compound	case	theory	remark	result
a free-standing (010) film of 6 cation layers cut from monoclinic (P21/c) Hf0.5Zr0.5O2	Hf and Zr in alternate planes, with 1 × (O added as a peroxide) on each face per 27 Å² cell	r2SCAN+rVV10	not checked against measurements	modulus of the in-plane polar displacement u_IP (cations relative to anions, slab centre) 0.050 Å; magnitude of the out-of-plane cation–anion polar displacement at the film center 0.006 Å
amorphous indium gallium zinc oxide with an atomic ratio of In:Ga:Zn = 2:1:1	O atom (bonded to 3 In and 1 Zn; 3.50 Å from the defect) at interstitial H (charge -1; as H on metal; nearest metals Zn at 1.6 Å, Ga at 1.8 Å, In at 3.0 Å, In at 3.2 Å and Zn at 3.3 Å)	r²SCAN	not checked against measurements; a learned potential made the glass; usually not the lowest form at this charge; without the cell's charged background, about 0.2 eV higher per unit of positive charge; with the core hole its sign may differ	initial-state oxygen 1s core-electron binding energy minus its mean value in the film without defects -0.03 eV; initial-state oxygen 1s core-electron binding energy minus that of the same atom without the defect 0.13 eV
amorphous Al2O3 with 7.2 OH per 100 Å² of surface	reaction [C2H5O]* + Mo(PhEt)2 → [C2H5O]Mo(PhEt)* + PhEt (Mo(PhEt)2 = bis(ethylbenzene)molybdenum) at a full inhibitor layer of ethanol (bound by EtOH + OH* → C2H5O* + H2O; 5.4 per nm²), 1.11 nm² cell, gas at 10 Pa	transition-state theory on r2SCAN+rVV10	not checked against measurements; an unconfirmed saddle; one patch of a glass that a learned potential made; the slab has a lower form; with estimated vibrations	log10 of the reaction probability at 250 °C -26.3
OH adsorbed on the Cu(111) surface	-	rev-vdW-DF2	-	shortest O-Cu distance (adsorbate O, surface Cu) 2.02 Å; r(O–H) within the adsorbate 0.97 Å
polar o-Hf0.5Zr0.5O2 co-doped on the cation sublattice with Sc (12.5%) and Ta (12.5%)	stress-free, one quasi-random Hf12Zr12Sc4Ta4O64 cell, single domain, axis 1 the long one and 3 along the polarization as counted from fluorite	r2SCAN+rVV10	-	frozen-ion piezoelectric constant e33 0.64 C/m2; internal-strain part of the piezoelectric stress constant e33 -2.16 C/m2; clamped-ion component C33 of the elastic tensor 442 GPa
a shorted capacitor of polar (Pca21) Hf0.5Zr0.5O2 (001) between Ti-ended TiN(111) electrodes	8 cation planes thick, ordered alloy, rock-salt TiN strained to fit the film, abrupt single-domain model, polarization counted from cubic fluorite, with 1 O removed for each outermost cation at its top interface, polarized away from the top interface	spin-polarized r2SCAN+rVV10 on geometries relaxed without spin	the same calculation in HSE06 missed its lab check; the film became distorted at an interface	electron Schottky barrier height with polarization pointing away from the interface 1.07 eV; n-type Schottky barrier with polarisation pointing towards the interface 0.50 eV; hole barrier Φ_h at the interface with negative bound polarization charge 3.51 eV; hole injection barrier at the electrode to which the polarization points 4.08 eV
P on S's site in free-standing monolayer PdS2 (pentagonal)	-	r2SCAN+rVV10	a lower bound, as the guest's own compounds aren't counted; not checked against measurements	neutral-defect formation energy (sulfur-rich, P from black phosphorus) 0.55 eV; neutral-defect formation energy (palladium-rich, P from black phosphorus) 0.22 eV
(110)-oriented ZnF2 surface	reaction Zn(PMe3)* + 2 F* → Zn vacancy + ZnF2(PMe3)(g) at a top Zn atom (originally bonded to 5 F), 1.65 nm² cell	rev-vdW-DF2//r2SCAN+rVV10	not checked against measurements	etch product desorption energy 3.93 eV
the reaction CH2C(O)O* → CHC(O)O* + H* on Mo(321)	-	r2SCAN+rVV10//rev-vdW-DF2	not checked against measurements	energy of reaction with all species adsorbed separately -0.49 eV
InAs:Ga (F-43m, [Ga] = 1.1×10²¹ cm⁻³, 6.25% of the In sublattice)	periodic array of neutral dopants, at the undoped r2SCAN+rVV10 lattice, site symmetry -43m	r²SCAN	not checked against measurements	mean Ga nearest-neighbour bond length 2.492 Å; off-centre displacement of gallium 0.00 Å; ⟨d_NN⟩ of the replaced atom in the pure host 2.634 Å
atomic O adsorbed on bare 4H-SiC(11-20)	coverage 0.93 per nm²	HSE06-D3//r2SCAN+rVV10	the same calculation in r2SCAN+rVV10 missed its lab check; a bond of the surface opens	adsorbate binding energy E_b (more negative = stronger binding) -5.12 eV; adsorption energy E_ads, with ½ E(O2) as the adsorbate reference -2.41 eV
Pbcn ZrO2 (010) slab in vacuum (5 cation layers)	indexed on a 5.0 × 5.6 × 5.2 Å cell, bare	r2SCAN+rVV10	not checked against measurements; the Pbcn crystal isn't quite a minimum; it may have no barrier to the lower form; only metastable	average bond length of 2-fold coordinated O at the surface with the higher vacuum level 2.01 Å; average Bader charge of 2-fold cation-coordinated oxygen at the higher-vacuum-level surface -1.27 e; average bond length of 3-fold coordinated O at the surface with the higher vacuum level 2.05 Å; average Bader charge of 3-fold cation-coordinated oxygen at the higher-vacuum-level surface -1.29 e